Relaxed structures from a DFT study of Ge on Si's site next to Te on Si's site in Si (Fd-3m)

They can include metastable forms and reference structures, such as a clean host or a free molecule. Learned potentials proposed many of the starting structures, and made any amorphous part.

A periodic cell (GeSi214Te), relaxed in HSE06:
216
Lattice="16.3327 0 0 0 0 16.3327 0 -16.3327 0" pbc="T T T"
Si 0.681 -15.65 0.681
Si 6.128 -15.651 0.682
Si 11.567 -15.651 0.681
Si 3.404 -12.928 0.681
Si 8.847 -12.929 0.68
Si 14.29 -12.928 0.681
Si 0.681 -10.206 0.683
Si 6.125 -10.208 0.681
Si 11.568 -10.208 0.68
Si 3.404 -7.487 0.68
Si 8.847 -7.486 0.681
Si 14.289 -7.489 0.682
Si 0.681 -4.765 0.681
Si 6.126 -4.765 0.68
Si 11.567 -4.765 0.681
Si 3.404 -2.042 0.681
Si 8.844 -2.042 0.683
Si 14.289 -2.042 0.681
Si 4.765 -14.29 2.04
Si 10.207 -14.29 2.041
Si 15.652 -14.288 2.038
Si 2.043 -11.563 2.036
Si 7.486 -11.569 2.042
Si 12.928 -11.569 2.041
Si 15.651 -8.852 2.036
Si 4.765 -8.847 2.041
Si 10.208 -8.847 2.042
Si 2.042 -6.128 2.037
Si 7.486 -6.126 2.041
Si 12.929 -6.126 2.04
Si 4.767 -3.404 2.037
Si 10.202 -3.404 2.036
Si 15.65 -3.405 2.037
Si 2.044 -0.679 2.037
Si 7.491 -0.679 2.036
Si 12.927 -0.68 2.038
Si 3.403 -15.653 3.4
Si 8.845 -15.651 3.4
Si 14.287 -15.648 3.396
Si 0.679 -12.918 3.39
Si 6.124 -12.93 3.403
Si 11.568 -12.929 3.402
Si 3.404 -10.208 3.401
Si 8.847 -10.208 3.402
Si 14.289 -10.206 3.4
Si 0.683 -7.499 3.389
Si 6.125 -7.487 3.402
Si 11.569 -7.485 3.403
Si 3.407 -4.768 3.395
Si 8.847 -4.765 3.401
Si 14.292 -4.764 3.4
Si 0.681 -2.042 3.395
Si 6.138 -2.044 3.389
Si 11.557 -2.04 3.39
Si 2.047 -14.275 4.747
Si 15.648 -6.145 4.744
Si 12.914 -3.408 4.747
Si 4.783 -0.676 4.744
Si 7.487 -14.29 4.763
Si 12.93 -14.291 4.763
Si 4.764 -11.568 4.763
Si 10.207 -11.569 4.763
Si 15.652 -11.562 4.758
Si 2.042 -8.851 4.761
Si 7.486 -8.847 4.763
Si 12.929 -8.848 4.763
Si 4.764 -6.125 4.764
Si 10.206 -6.125 4.763
Si 2.045 -3.406 4.75
Si 7.49 -3.404 4.761
Si 10.201 -0.68 4.758
Si 15.649 -0.678 4.75
Si 6.128 -15.653 6.124
Si 0.66 -15.616 6.086
Si 11.557 -15.648 6.115
Si 3.402 -12.928 6.125
Si 8.846 -12.928 6.123
Si 14.287 -12.919 6.115
Si 0.681 -10.208 6.123
Si 6.126 -10.208 6.123
Si 11.567 -10.207 6.123
Si 3.407 -7.493 6.12
Si 8.847 -7.487 6.123
Si 14.292 -7.489 6.124
Si 0.703 -4.807 6.082
Si 6.132 -4.768 6.12
Si 11.567 -4.763 6.125
Si 3.445 -2.064 6.082
Si 8.846 -2.042 6.123
Si 14.255 -2.021 6.086
Si 15.482 -3.582 7.307
Si 2.22 -0.511 7.307
Si 4.781 -14.275 7.48
Si 10.203 -14.288 7.485
Si 15.651 -14.271 7.474
Si 2.043 -11.565 7.484
Si 7.491 -11.563 7.484
Si 12.927 -11.564 7.485
Si 4.767 -8.851 7.485
Si 10.202 -8.852 7.484
Si 15.65 -8.851 7.484
Si 2.045 -6.138 7.482
Si 7.49 -6.128 7.485
Si 12.914 -6.142 7.48
Si 4.777 -3.406 7.482
Si 10.204 -3.405 7.484
Si 7.49 -0.679 7.484
Si 12.91 -0.679 7.474
Si 8.846 -15.65 8.846
Si 14.224 -15.585 8.794
Si 0.68 -12.921 8.848
Si 6.137 -12.918 8.849
Si 11.549 -12.91 8.844
Si 3.404 -10.208 8.847
Si 8.844 -10.206 8.846
Si 14.289 -10.207 8.846
Si 0.681 -7.494 8.846
Si 6.138 -7.499 8.844
Si 11.557 -7.498 8.848
Si 3.445 -4.807 8.824
Si 8.847 -4.765 8.847
Te 0.693 -2.054 8.835
Si 6.133 -2.042 8.846
Si 11.56 -2.041 8.847
Si 3.441 -15.616 8.867
Si 14.255 -4.802 8.867
Si 2.053 -14.271 10.209
Si 7.49 -14.288 10.208
Si 12.903 -14.264 10.211
Si 4.769 -11.562 10.208
Si 10.197 -11.558 10.21
Si 15.65 -11.563 10.21
Si 2.044 -8.851 10.209
Si 7.491 -8.852 10.209
Si 12.927 -8.851 10.208
Si 4.783 -6.145 10.212
Si 10.201 -6.131 10.208
Si 15.649 -6.138 10.211
Si 7.49 -3.405 10.209
Si 12.91 -3.414 10.209
Si 4.777 -0.678 10.211
Si 10.202 -0.679 10.21
Si 2.221 -3.582 10.378
Ge 15.437 -0.465 10.423
Si 11.566 -15.653 11.568
Si 0.733 -15.585 11.636
Si 6.132 -15.648 11.573
Si 3.412 -12.919 11.573
Si 8.847 -12.928 11.57
Si 14.292 -12.927 11.568
Si 0.681 -10.207 11.571
Si 6.128 -10.206 11.571
Si 11.567 -10.208 11.57
Si 3.403 -7.489 11.568
Si 8.845 -7.489 11.571
Si 14.287 -7.493 11.573
Si 0.66 -4.802 11.605
Si 6.128 -4.764 11.568
Si 11.557 -4.773 11.573
Si 14.224 -2.094 11.636
Si 3.441 -2.021 11.605
Si 8.846 -2.042 11.571
Si 4.765 -14.291 12.93
Si 10.206 -14.291 12.93
Si 2.043 -11.564 12.933
Si 7.486 -11.569 12.932
Si 12.93 -11.567 12.93
Si 15.652 -8.851 12.933
Si 4.765 -8.848 12.931
Si 10.207 -8.847 12.931
Si 2.047 -6.142 12.946
Si 7.487 -6.126 12.931
Si 12.93 -6.126 12.93
Si 4.781 -3.408 12.946
Si 10.203 -3.404 12.933
Si 7.49 -0.68 12.933
Si 15.649 -14.264 12.957
Si 15.651 -3.414 12.95
Si 2.053 -0.679 12.95
Si 12.903 -0.677 12.957
Si 8.847 -15.651 14.293
Si 14.292 -15.653 14.294
Si 3.412 -15.648 14.303
Si 0.683 -12.91 14.311
Si 6.126 -12.929 14.292
Si 11.57 -12.931 14.29
Si 3.404 -10.207 14.293
Si 8.847 -10.208 14.292
Si 14.29 -10.208 14.293
Si 0.679 -7.498 14.303
Si 6.124 -7.485 14.291
Si 11.568 -7.487 14.292
Si 3.402 -4.763 14.293
Si 8.846 -4.765 14.293
Si 14.286 -4.773 14.303
Si 0.68 -2.041 14.3
Si 6.137 -2.04 14.303
Si 11.549 -2.044 14.311
Si 2.043 -14.288 15.657
Si 7.486 -14.29 15.653
Si 12.93 -14.291 15.654
Si 4.765 -11.569 15.653
Si 10.208 -11.569 15.652
Si 15.65 -11.558 15.663
Si 2.043 -8.852 15.658
Si 7.486 -8.847 15.652
Si 12.928 -8.847 15.653
Si 4.764 -6.125 15.654
Si 10.207 -6.126 15.653
Si 15.652 -6.131 15.659
Si 2.043 -3.405 15.656
Si 7.491 -3.404 15.658
Si 12.927 -3.404 15.657
Si 4.769 -0.68 15.659
Si 10.197 -0.678 15.663
Si 15.65 -0.679 15.658

A periodic cell (GeSi214Te, charge +1, net moment 1 μB), relaxed in HSE06:
216
Lattice="16.3327 0 0 0 0 16.3327 0 -16.3327 0" pbc="T T T"
Si 11.565 -15.651 0.684
Si 0.683 -15.649 0.686
Si 6.13 -15.65 0.685
Si 3.405 -12.927 0.683
Si 8.846 -12.928 0.681
Si 14.29 -12.927 0.684
Si 0.683 -10.203 0.685
Si 6.125 -10.208 0.681
Si 11.567 -10.208 0.681
Si 3.405 -7.487 0.681
Si 8.846 -7.486 0.681
Si 14.288 -7.491 0.685
Si 0.681 -4.767 0.684
Si 6.125 -4.766 0.681
Si 11.566 -4.767 0.683
Si 3.406 -2.042 0.684
Si 8.842 -2.044 0.685
Si 14.288 -2.044 0.686
Si 4.766 -14.289 2.041
Si 10.206 -14.289 2.042
Si 15.652 -14.288 2.041
Si 2.044 -11.565 2.04
Si 7.486 -11.568 2.041
Si 12.928 -11.567 2.042
Si 4.765 -8.847 2.042
Si 10.207 -8.847 2.041
Si 15.651 -8.849 2.039
Si 2.044 -6.127 2.041
Si 7.486 -6.126 2.042
Si 12.927 -6.127 2.041
Si 4.766 -3.405 2.041
Si 10.204 -3.405 2.04
Si 15.652 -3.406 2.041
Si 2.045 -0.68 2.041
Si 7.488 -0.68 2.039
Si 12.927 -0.68 2.041
Si 3.406 -15.651 3.398
Si 8.842 -15.65 3.397
Si 14.288 -15.649 3.397
Si 0.681 -12.924 3.396
Si 6.125 -12.928 3.402
Si 11.566 -12.928 3.4
Si 3.405 -10.207 3.402
Si 8.846 -10.208 3.402
Si 14.288 -10.203 3.397
Si 0.683 -7.496 3.393
Si 6.125 -7.486 3.402
Si 11.567 -7.487 3.402
Si 3.405 -4.766 3.4
Si 8.846 -4.766 3.402
Si 14.29 -4.768 3.398
Si 0.683 -2.044 3.395
Si 6.134 -2.044 3.393
Si 11.563 -2.042 3.396
Si 15.648 -6.144 4.744
Si 4.783 -0.677 4.744
Si 15.653 -0.681 4.749
Si 2.048 -14.28 4.751
Si 7.486 -14.289 4.761
Si 12.929 -14.29 4.758
Si 4.766 -11.567 4.761
Si 10.207 -11.568 4.763
Si 15.655 -11.557 4.752
Si 2.044 -8.847 4.761
Si 7.486 -8.847 4.762
Si 12.927 -8.848 4.761
Si 4.764 -6.125 4.763
Si 10.206 -6.127 4.761
Si 2.042 -3.403 4.757
Si 7.486 -3.405 4.761
Si 12.919 -3.409 4.751
Si 10.196 -0.683 4.752
Si 6.13 -15.651 6.121
Si 0.68 -15.643 6.099
Si 11.549 -15.644 6.106
Si 3.404 -12.927 6.123
Si 8.845 -12.927 6.122
Si 14.283 -12.91 6.106
Si 0.681 -10.204 6.121
Si 6.125 -10.207 6.123
Si 11.566 -10.206 6.122
Si 3.405 -7.488 6.122
Si 8.846 -7.487 6.122
Si 14.29 -7.491 6.121
Si 0.687 -4.793 6.095
Si 6.127 -4.766 6.122
Si 11.566 -4.765 6.123
Si 3.432 -2.048 6.095
Si 8.843 -2.042 6.121
Si 14.281 -2.041 6.099
Si 15.675 -14.251 7.448
Si 15.598 -3.471 7.417
Si 12.89 -0.704 7.448
Si 2.11 -0.626 7.417
Si 4.776 -14.28 7.48
Si 10.202 -14.289 7.485
Si 2.047 -11.561 7.48
Si 7.487 -11.565 7.483
Si 12.928 -11.563 7.485
Si 4.766 -8.847 7.484
Si 10.204 -8.848 7.483
Si 15.652 -8.848 7.483
Si 2.042 -6.132 7.485
Si 7.486 -6.127 7.484
Si 12.919 -6.137 7.48
Si 4.77 -3.403 7.485
Si 10.2 -3.408 7.48
Si 7.486 -0.68 7.483
Ge 0.878 -2.239 8.649
Si 14.122 -15.483 8.687
Si 3.428 -15.643 8.847
Si 8.841 -15.649 8.844
Si 0.681 -12.911 8.846
Si 6.132 -12.924 8.847
Si 11.547 -12.908 8.839
Si 3.406 -10.204 8.846
Si 8.842 -10.203 8.845
Si 14.288 -10.203 8.844
Si 0.683 -7.493 8.844
Si 6.134 -7.496 8.844
Si 11.562 -7.493 8.847
Si 3.432 -4.793 8.84
Si 8.843 -4.767 8.846
Si 14.281 -4.79 8.847
Si 6.132 -2.044 8.844
Si 11.55 -2.042 8.846
Si 2.079 -14.251 10.185
Si 7.486 -14.288 10.208
Si 12.885 -14.247 10.233
Si 4.776 -11.557 10.205
Si 10.195 -11.556 10.211
Si 15.652 -11.556 10.208
Si 2.045 -8.848 10.208
Si 7.488 -8.849 10.208
Si 12.927 -8.847 10.208
Si 4.783 -6.144 10.212
Si 10.196 -6.137 10.205
Si 15.653 -6.139 10.207
Si 7.486 -3.406 10.208
Si 12.89 -3.441 10.185
Si 4.778 -0.681 10.207
Si 10.195 -0.68 10.208
Te 15.637 -0.666 10.223
Si 2.11 -3.471 10.262
Si 11.55 -15.651 11.571
Si 6.13 -15.649 11.572
Si 3.422 -12.91 11.577
Si 8.843 -12.927 11.57
Si 14.289 -12.911 11.57
Si 0.683 -10.203 11.572
Si 6.13 -10.203 11.572
Si 11.565 -10.204 11.57
Si 3.406 -7.491 11.57
Si 8.842 -7.491 11.572
Si 14.288 -7.492 11.572
Si 0.68 -4.79 11.579
Si 6.13 -4.768 11.57
Si 11.549 -4.783 11.577
Si 3.428 -2.041 11.578
Si 8.841 -2.044 11.572
Si 0.84 -15.483 11.738
Si 14.122 -2.202 11.738
Si 4.769 -14.29 12.931
Si 10.2 -14.285 12.936
Si 2.043 -11.563 12.932
Si 7.486 -11.567 12.932
Si 12.924 -11.561 12.936
Si 4.766 -8.848 12.932
Si 10.206 -8.847 12.932
Si 15.652 -8.847 12.933
Si 2.048 -6.137 12.941
Si 7.486 -6.127 12.932
Si 12.929 -6.13 12.931
Si 4.776 -3.409 12.941
Si 10.202 -3.404 12.932
Si 7.486 -0.68 12.933
Si 15.627 -14.247 12.974
Si 15.675 -3.441 12.97
Si 2.079 -0.704 12.97
Si 12.885 -0.656 12.975
Si 8.843 -15.651 14.295
Si 14.289 -15.651 14.31
Si 3.422 -15.644 14.311
Si 0.688 -12.908 14.313
Si 6.127 -12.928 14.293
Si 11.567 -12.929 14.292
Si 3.405 -10.206 14.294
Si 8.846 -10.208 14.293
Si 14.29 -10.204 14.295
Si 0.681 -7.493 14.298
Si 6.125 -7.487 14.293
Si 11.566 -7.488 14.293
Si 3.404 -4.765 14.294
Si 8.845 -4.767 14.294
Si 14.283 -4.783 14.311
Si 0.681 -2.042 14.31
Si 6.132 -2.042 14.297
Si 11.547 -2.049 14.313
Si 2.042 -14.289 15.658
Si 7.486 -14.289 15.654
Si 12.924 -14.285 15.66
Si 4.765 -11.568 15.653
Si 10.206 -11.567 15.654
Si 15.649 -11.556 15.665
Si 2.044 -8.848 15.656
Si 7.486 -8.847 15.653
Si 12.928 -8.847 15.654
Si 4.766 -6.127 15.654
Si 10.207 -6.126 15.653
Si 15.655 -6.137 15.664
Si 2.047 -3.408 15.66
Si 7.487 -3.405 15.656
Si 12.928 -3.404 15.658
Si 4.776 -0.683 15.664
Si 10.195 -0.677 15.665
Si 15.652 -0.68 15.665

A periodic cell (GeSi214Te, charge +2), relaxed in HSE06:
216
Lattice="16.3327 0 0 0 0 16.3327 0 -16.3327 0" pbc="T T T"
Si 0.681 -15.648 0.681
Si 6.129 -15.649 0.681
Si 11.566 -15.649 0.681
Si 3.406 -12.927 0.681
Si 8.847 -12.928 0.68
Si 14.289 -12.927 0.681
Si 0.681 -10.206 0.682
Si 6.127 -10.208 0.68
Si 11.567 -10.208 0.68
Si 3.406 -7.488 0.681
Si 8.847 -7.487 0.68
Si 14.288 -7.49 0.681
Si 0.681 -4.768 0.681
Si 6.127 -4.767 0.681
Si 11.566 -4.767 0.681
Si 3.407 -2.042 0.681
Si 8.845 -2.042 0.682
Si 14.287 -2.042 0.681
Si 4.769 -14.286 2.038
Si 10.207 -14.288 2.04
Si 15.652 -14.287 2.038
Si 2.045 -11.565 2.038
Si 7.487 -11.568 2.04
Si 12.927 -11.568 2.04
Si 15.649 -8.851 2.038
Si 4.766 -8.848 2.04
Si 10.207 -8.848 2.04
Si 2.043 -6.128 2.038
Si 7.487 -6.127 2.04
Si 12.925 -6.13 2.038
Si 4.767 -3.404 2.038
Si 10.204 -3.406 2.038
Si 15.649 -3.407 2.034
Si 2.046 -0.677 2.034
Si 7.49 -0.677 2.038
Si 12.926 -0.68 2.038
Si 3.406 -15.65 3.392
Si 8.846 -15.649 3.398
Si 14.284 -15.645 3.394
Si 0.677 -12.919 3.392
Si 6.127 -12.928 3.4
Si 11.566 -12.927 3.399
Si 3.406 -10.207 3.4
Si 8.847 -10.208 3.401
Si 14.288 -10.207 3.398
Si 0.685 -7.497 3.391
Si 6.127 -7.488 3.4
Si 11.567 -7.488 3.4
Si 3.41 -4.771 3.394
Si 8.847 -4.767 3.4
Si 14.289 -4.767 3.392
Si 0.681 -2.042 3.383
Si 6.137 -2.046 3.391
Si 11.558 -2.038 3.392
Si 2.055 -14.27 4.742
Si 15.64 -6.148 4.74
Si 2.041 -3.402 4.738
Si 12.909 -3.416 4.742
Si 4.788 -0.668 4.74
Si 15.654 -0.682 4.738
Si 7.49 -14.286 4.759
Si 12.927 -14.288 4.759
Si 4.768 -11.565 4.759
Si 10.207 -11.568 4.761
Si 15.652 -11.562 4.757
Si 2.043 -8.85 4.76
Si 12.925 -8.85 4.759
Si 7.487 -8.848 4.761
Si 4.767 -6.128 4.761
Si 10.204 -6.129 4.759
Si 7.489 -3.404 4.76
Si 10.201 -0.68 4.757
Si 0.652 -15.612 6.082
Si 6.135 -15.65 6.121
Si 11.555 -15.644 6.111
Si 3.405 -12.92 6.122
Si 8.847 -12.927 6.121
Si 14.283 -12.916 6.111
Si 0.681 -10.208 6.12
Si 6.127 -10.207 6.122
Si 11.566 -10.207 6.121
Si 3.41 -7.494 6.117
Si 8.847 -7.488 6.122
Si 14.289 -7.496 6.121
Si 0.71 -4.809 6.079
Si 6.133 -4.771 6.117
Si 11.56 -4.766 6.122
Si 3.449 -2.071 6.079
Si 8.847 -2.042 6.12
Si 14.252 -2.013 6.083
Si 15.506 -3.556 7.332
Si 2.196 -0.534 7.332
Si 4.785 -14.27 7.472
Si 10.203 -14.287 7.484
Si 15.655 -14.258 7.478
Si 2.046 -11.561 7.482
Si 7.49 -11.565 7.482
Si 12.926 -11.564 7.484
Si 4.767 -8.85 7.485
Si 10.204 -8.851 7.482
Si 15.649 -8.854 7.482
Si 2.041 -6.15 7.486
Si 7.489 -6.128 7.485
Si 12.909 -6.146 7.473
Si 4.789 -3.402 7.486
Si 10.2 -3.406 7.482
Si 7.494 -0.677 7.482
Si 12.897 -0.683 7.478
Si 8.846 -15.648 8.846
Si 14.222 -15.583 8.787
Si 0.68 -12.91 8.847
Si 11.552 -12.912 8.841
Si 3.407 -10.208 8.846
Si 8.845 -10.206 8.846
Si 14.287 -10.207 8.846
Si 0.681 -7.505 8.846
Si 6.136 -7.497 8.842
Si 3.448 -4.809 8.817
Si 8.847 -4.768 8.846
Te 0.696 -2.057 8.831
Si 6.144 -2.042 8.846
Si 11.549 -2.041 8.847
Si 3.445 -15.612 8.875
Si 6.136 -12.919 8.851
Si 11.558 -7.496 8.85
Si 14.251 -4.806 8.875
Si 2.049 -14.258 10.205
Si 7.489 -14.287 10.208
Si 12.9 -14.261 10.219
Si 4.771 -11.562 10.208
Si 10.2 -11.561 10.211
Si 15.649 -11.56 10.211
Si 2.046 -8.854 10.211
Si 7.49 -8.851 10.211
Si 12.926 -8.85 10.208
Si 15.654 -6.151 10.206
Si 4.788 -6.148 10.22
Si 10.201 -6.132 10.208
Si 7.493 -3.407 10.211
Si 12.897 -3.41 10.205
Si 4.79 -0.682 10.206
Si 10.199 -0.677 10.211
Si 2.195 -3.556 10.354
Ge 15.475 -0.504 10.385
Si 11.558 -15.65 11.571
Si 0.74 -15.583 11.638
Si 6.134 -15.645 11.576
Si 3.416 -12.916 11.577
Si 8.846 -12.927 11.571
Si 14.289 -12.919 11.571
Si 0.681 -10.207 11.573
Si 6.129 -10.207 11.572
Si 11.566 -10.207 11.571
Si 3.406 -7.496 11.571
Si 8.846 -7.49 11.572
Si 14.284 -7.495 11.576
Si 0.652 -4.806 11.608
Si 6.135 -4.767 11.571
Si 11.555 -4.777 11.577
Si 14.222 -2.101 11.638
Si 3.445 -2.013 11.608
Si 8.846 -2.042 11.573
Si 4.768 -14.288 12.933
Si 10.204 -14.287 12.934
Si 2.043 -11.564 12.934
Si 7.487 -11.568 12.933
Si 12.926 -11.565 12.934
Si 4.769 -8.85 12.935
Si 15.652 -8.85 12.934
Si 10.207 -8.848 12.933
Si 7.49 -6.13 12.935
Si 12.927 -6.129 12.933
Si 10.203 -3.404 12.934
Si 7.489 -0.68 12.934
Si 15.641 -14.261 12.96
Si 2.055 -6.146 12.951
Si 4.785 -3.416 12.951
Si 15.655 -3.41 12.963
Si 2.049 -0.683 12.963
Si 12.9 -0.669 12.96
Si 14.289 -15.65 14.301
Si 3.416 -15.644 14.305
Si 8.846 -15.649 14.294
Si 0.686 -12.912 14.308
Si 6.128 -12.927 14.294
Si 11.567 -12.928 14.293
Si 3.406 -10.207 14.294
Si 8.847 -10.208 14.293
Si 14.289 -10.207 14.294
Si 0.677 -7.496 14.302
Si 6.127 -7.488 14.293
Si 11.566 -7.489 14.294
Si 3.405 -4.766 14.3
Si 8.847 -4.767 14.294
Si 14.283 -4.777 14.305
Si 0.68 -2.041 14.311
Si 6.136 -2.038 14.301
Si 11.552 -2.047 14.308
Si 2.043 -14.287 15.657
Si 7.487 -14.288 15.653
Si 12.926 -14.287 15.656
Si 4.766 -11.568 15.653
Si 10.207 -11.568 15.653
Si 15.649 -11.561 15.66
Si 2.045 -8.851 15.656
Si 7.487 -8.848 15.653
Si 12.927 -8.848 15.653
Si 4.768 -6.129 15.656
Si 10.207 -6.127 15.653
Si 15.652 -6.132 15.659
Si 2.045 -3.406 15.66
Si 7.49 -3.406 15.656
Si 12.926 -3.404 15.657
Si 4.771 -0.68 15.659
Si 10.2 -0.677 15.66
Si 15.649 -0.677 15.661

A periodic cell (GeSi214Te, charge +2), relaxed in HSE06:
216
Lattice="16.3327 0 0 0 0 16.3327 0 -16.3327 0" pbc="T T T"
Si 11.565 -15.651 0.684
Si 0.684 -15.648 0.688
Si 6.129 -15.648 0.684
Si 3.407 -12.925 0.683
Si 8.846 -12.927 0.681
Si 14.29 -12.926 0.684
Si 0.684 -10.204 0.684
Si 6.126 -10.207 0.681
Si 11.567 -10.207 0.681
Si 3.406 -7.487 0.681
Si 8.846 -7.487 0.681
Si 14.288 -7.49 0.684
Si 0.681 -4.767 0.684
Si 6.126 -4.766 0.681
Si 11.564 -4.768 0.684
Si 3.407 -2.042 0.683
Si 8.843 -2.044 0.684
Si 14.287 -2.045 0.688
Si 4.767 -14.288 2.041
Si 10.205 -14.288 2.041
Si 15.652 -14.286 2.041
Si 2.045 -11.564 2.04
Si 7.486 -11.567 2.041
Si 12.927 -11.566 2.041
Si 4.766 -8.847 2.041
Si 10.206 -8.847 2.041
Si 15.652 -8.849 2.039
Si 2.044 -6.128 2.04
Si 7.486 -6.126 2.041
Si 12.927 -6.128 2.041
Si 4.767 -3.405 2.04
Si 10.204 -3.405 2.04
Si 15.652 -3.407 2.04
Si 2.046 -0.68 2.04
Si 7.488 -0.68 2.039
Si 12.926 -0.68 2.041
Si 3.407 -15.651 3.397
Si 8.843 -15.648 3.398
Si 14.287 -15.648 3.394
Si 0.681 -12.923 3.395
Si 6.126 -12.927 3.401
Si 11.565 -12.925 3.398
Si 3.406 -10.207 3.401
Si 8.846 -10.207 3.401
Si 14.288 -10.204 3.398
Si 0.684 -7.494 3.394
Si 6.126 -7.487 3.401
Si 11.567 -7.487 3.401
Si 3.407 -4.768 3.398
Si 8.846 -4.766 3.401
Si 14.29 -4.767 3.397
Si 0.684 -2.045 3.393
Si 6.133 -2.045 3.394
Si 11.562 -2.041 3.395
Si 2.05 -14.278 4.749
Si 15.647 -6.142 4.746
Si 12.917 -3.41 4.749
Si 4.782 -0.675 4.746
Si 15.653 -0.681 4.743
Si 7.486 -14.288 4.76
Si 12.928 -14.288 4.754
Si 4.767 -11.566 4.76
Si 10.206 -11.567 4.761
Si 15.656 -11.558 4.752
Si 2.044 -8.847 4.76
Si 7.486 -8.847 4.761
Si 12.927 -8.847 4.76
Si 4.766 -6.126 4.761
Si 10.205 -6.128 4.76
Si 2.044 -3.404 4.753
Si 7.487 -3.405 4.76
Si 10.197 -0.684 4.752
Si 6.13 -15.65 6.12
Si 0.678 -15.644 6.091
Si 11.547 -15.639 6.103
Si 3.406 -12.925 6.121
Si 8.843 -12.925 6.119
Si 14.278 -12.908 6.103
Si 0.681 -10.204 6.12
Si 6.126 -10.207 6.121
Si 11.564 -10.204 6.12
Si 3.407 -7.489 6.12
Si 8.846 -7.487 6.121
Si 14.29 -7.49 6.12
Si 0.692 -4.794 6.094
Si 6.129 -4.768 6.12
Si 11.565 -4.767 6.121
Si 3.433 -2.053 6.094
Si 8.844 -2.042 6.121
Si 14.284 -2.039 6.091
Si 15.681 -14.249 7.445
Si 15.593 -3.472 7.416
Si 12.888 -0.709 7.445
Si 2.111 -0.621 7.416
Si 4.777 -14.278 7.477
Si 10.198 -14.288 7.483
Si 2.049 -11.56 7.478
Si 7.487 -11.564 7.482
Si 12.927 -11.559 7.483
Si 4.767 -8.847 7.483
Si 10.204 -8.848 7.482
Si 15.652 -8.847 7.481
Si 2.044 -6.135 7.484
Si 7.487 -6.128 7.483
Si 12.917 -6.138 7.477
Si 4.774 -3.404 7.483
Si 10.199 -3.41 7.478
Si 7.487 -0.68 7.481
Si 14.137 -15.498 8.7
Ge 0.858 -2.219 8.67
Si 3.435 -15.644 8.849
Si 8.839 -15.648 8.843
Si 0.679 -12.904 8.848
Si 6.132 -12.923 8.846
Si 11.545 -12.906 8.834
Si 3.407 -10.204 8.846
Si 8.843 -10.204 8.843
Si 14.287 -10.2 8.843
Si 0.684 -7.495 8.843
Si 6.133 -7.494 8.843
Si 11.562 -7.493 8.846
Si 3.433 -4.794 8.835
Si 8.844 -4.767 8.846
Si 14.283 -4.796 8.849
Si 6.134 -2.045 8.843
Si 11.543 -2.04 8.848
Si 7.486 -14.287 10.208
Si 2.081 -14.249 10.179
Si 12.885 -14.245 10.237
Si 4.775 -11.558 10.204
Si 10.196 -11.557 10.212
Si 15.652 -11.549 10.208
Si 2.046 -8.847 10.208
Si 7.488 -8.849 10.208
Si 12.926 -8.847 10.208
Si 4.782 -6.142 10.213
Si 10.198 -6.135 10.204
Si 15.653 -6.145 10.207
Si 7.487 -3.407 10.208
Si 12.888 -3.442 10.179
Si 4.784 -0.681 10.207
Si 10.189 -0.68 10.208
Te 15.637 -0.665 10.222
Si 2.111 -3.472 10.267
Si 11.544 -15.653 11.568
Si 6.133 -15.648 11.572
Si 3.424 -12.909 11.581
Si 8.844 -12.926 11.569
Si 14.292 -12.904 11.568
Si 0.684 -10.2 11.573
Si 6.129 -10.204 11.572
Si 11.566 -10.204 11.569
Si 3.407 -7.49 11.57
Si 8.843 -7.49 11.572
Si 14.287 -7.493 11.572
Si 0.678 -4.797 11.577
Si 6.13 -4.768 11.57
Si 11.548 -4.784 11.582
Si 3.436 -2.039 11.576
Si 8.839 -2.045 11.572
Si 0.827 -15.499 11.722
Si 14.138 -2.187 11.722
Si 4.773 -14.288 12.932
Si 10.2 -14.283 12.937
Si 2.044 -11.559 12.933
Si 7.486 -11.566 12.932
Si 12.922 -11.56 12.937
Si 4.767 -8.847 12.933
Si 10.206 -8.847 12.932
Si 15.652 -8.847 12.934
Si 2.05 -6.139 12.943
Si 7.487 -6.128 12.933
Si 12.927 -6.134 12.932
Si 4.778 -3.411 12.943
Si 10.198 -3.405 12.933
Si 7.486 -0.68 12.934
Si 15.623 -14.245 12.975
Si 15.681 -3.442 12.972
Si 2.082 -0.709 12.972
Si 12.885 -0.651 12.975
Si 8.843 -15.651 14.294
Si 14.292 -15.653 14.316
Si 3.424 -15.639 14.312
Si 0.693 -12.906 14.314
Si 6.129 -12.925 14.295
Si 11.566 -12.927 14.293
Si 3.408 -10.204 14.296
Si 8.846 -10.207 14.293
Si 14.29 -10.204 14.294
Si 0.681 -7.493 14.298
Si 6.126 -7.487 14.293
Si 11.565 -7.489 14.295
Si 3.406 -4.767 14.295
Si 8.843 -4.768 14.296
Si 14.278 -4.784 14.312
Si 11.545 -2.054 14.314
Si 0.68 -2.04 14.317
Si 6.132 -2.042 14.298
Si 2.044 -14.288 15.662
Si 7.486 -14.288 15.654
Si 12.922 -14.283 15.66
Si 4.766 -11.567 15.654
Si 10.206 -11.566 15.654
Si 15.648 -11.557 15.663
Si 2.045 -8.848 15.656
Si 7.486 -8.847 15.653
Si 12.927 -8.847 15.654
Si 4.767 -6.128 15.655
Si 10.206 -6.127 15.654
Si 15.656 -6.135 15.662
Si 2.049 -3.41 15.661
Si 7.487 -3.405 15.656
Si 12.927 -3.405 15.662
Si 4.775 -0.684 15.662
Si 10.197 -0.676 15.663
Si 15.652 -0.68 15.671
